{"formula": "LaZrPd₂Sb₂", "sg": "P3̄m1, No. 164", "xc": "r2SCAN meta-GGA", "phonon-limited in-plane resistivity ρab at 300 K [μΩ cm]": 155.9, "phonon-limited resistivity along the c axis at 300 K [μΩ cm]": 173.5, "electron-phonon coupling strength λ": 0.874, "300 K electron mean free path [nm]": 1.681}
{"formula": "Zr2Ru3PdSi3", "sg": "Amm2", "xc": "r2SCAN meta-GGA", "enthalpy of formation [eV per atom]": -0.80}
{"formula": "Sn₄MgS₅", "sg": "R3̄m, No. 166", "case": "lattice parameters set to Pb₄MgS₅ values", "xc": "N12", "electronic density of states near the Fermi level (within about 0.2 eV) [states/eV per atom]": 0.017}
{"formula": "Sn₂TiS₃Se₃", "sg": "P3m1, No. 156", "xc": "rVV10", "V/N [A^3/atom]": 24.0}
{"formula": "Gd₂ScInO", "sg": "P4/mmm, No. 123", "xc": "DFT (PBEsol)", "remark": "not the ground state; doubtful", "crystal density [g/cc]": 8.026, "a [Å]": 4.806, "unit-cell edge length c [Å]": 4.392, "average distance from the Gd site to its 2 nearest neighbors [Å]": 2.403}
{"formula": "Al2B3N5", "sg": "R3m", "case": "-0.75% biaxial strain in the (0001) plane", "xc": "r2SCAN meta-GGA", "a [Å]": 2.767, "unit-cell edge length c [Å]": 34.28, "crystal density [g/cc]": 3.429, "average nearest-neighbor distance [Å]": 1.617, "shortest bond length from B to its first coordination sphere [Å]": 1.520, "longest B–neighbour distance in the first coordination sphere [Å]": 1.685}
{"formula": "Cu₃Zn", "sg": "P6̄m2, No. 187", "xc": "DFT (PBEsol)", "V/N [A^3/atom]": 11.8}
{"formula": "Na₂RaSnSe₄", "sg": "I4̄2m, No. 121", "xc": "PET-MAD-S 1.6 (machine-learned potential)", "elastic constant C44 [GPa]": 10.04, "max. Γ phonon freq. (computed cell) [cm^-1]": 225.2, "Voigt-Reuss-Hill Poisson ratio ν_VRH": 0.332, "polycrystalline longitudinal sound velocity [km s⁻¹]": 2.909, "transverse acoustic velocity vT in polycrystalline form [km s⁻¹]": 1.460, "elastic-constant Debye temperature TD [K]": 154.4}
{"formula": "Al₃PAs₂", "sg": "I4̄m2, No. 119", "case": "+0.8% (110) biaxial strain", "xc": "PET-OMat-S+D3(BJ) (machine-learned potential)", "V/N [A^3/atom]": 22.0}
{"formula": "barium hexafluorostannate (BaSnF₆)", "sg": "Fm3̄m, No. 225", "case": "+0.8% (001) biaxial strain", "xc": "r2SCAN meta-GGA", "lowest optical phonon frequency at Γ (imaginary shown as negative) [cm^-1]": 24.64, "average ε∞": 1.782, "static refractive index n(0) averaged over directions": 1.335, "birefringence n∥ − n⊥ relative to the optic axis": 0.002}
{"formula": "NbTi₂InB", "sg": "P4/mmm, No. 123", "xc": "DFT (PBEsol)", "elastic constant C33 [GPa]": 324.9, "elastic constant C44 [GPa]": 58.08, "intraband plasma frequency ωp (isotropic average) [eV]": 2.848, "bare in-plane plasma frequency ωp,ab [eV]": 2.731, "c-axis Drude plasma frequency [eV]": 3.069, "ρ × λ (directional average) [10⁻¹⁶ Ω m²]": 14.78}
{"formula": "Rh₂PtNiAl₄", "sg": "R3̄m, No. 166", "xc": "BEEF-vdW", "enthalpy of formation [eV per atom]": -0.90}